First-principles data

| compound | space group | functional | V/N [Å3/atom] |
|---|---|---|---|
| Ni3K2Te4 | Fmmm | r²SCAN+rVV10 | 27 |
| BiI2Br | C2/m | r²SCAN+rVV10 | 40 |
| AlIr2Ce | R-3m | DFT (r2SCAN) | 18 |
| BeMgSi | P4/nmm | DFT (r2SCAN) | 15 |